wurtzite AlN with Li on 8.33% of the cation sites and Hf on 16.7% of the cation sites, stress-free, one quasi-random Al36Hf8Li4N48 cell, uniform polarization reversal through the layered hexagonal structure by r2SCAN+rVV10 -> mean displacement of the anion sublattice relative to the cation sublattice 1.103 Å, path-averaged Z* per anion -3.01 e
indium- and gadolinium-codoped wurtzite AlN, with 16.7% and 16.7% of cation sites occupied, respectively, stress-free, one quasi-random Al32In8Gd8N48 cell, uniform polarization reversal through the layered hexagonal structure by r2SCAN+rVV10 -> mean displacement of the anion sublattice relative to the cation sublattice 1.212 Å, path-averaged Z* per anion -2.97 e
gadolinium-doped Hf0.25Zr0.75O2 in the polar Pca2_1 phase, Gd on 6.25% of cation sites with compensating V_O on 1.56% of O sites, stress-free, one quasi-random Zr23Hf7Gd2O63 cell, uniform polarization reversal with oxygen crossing the cation planes, through Pbcm by r2SCAN+rVV10 -> mean displacement of the anion sublattice relative to the cation sublattice 0.706 Å, path-averaged Z* per anion -2.02 e
lanthanum-doped HfO2 in the polar Pca2_1 phase, La on 6.25% of cation sites with compensating V_O on 1.56% of O sites, (001) film at +1% biaxial strain, one quasi-random Hf30La2O63 cell, uniform polarization reversal with oxygen crossing the cation planes, through Pbcm by r2SCAN+rVV10 -> mean displacement of the anion sublattice relative to the cation sublattice 0.709 Å, path-averaged Z* per anion -2.07 e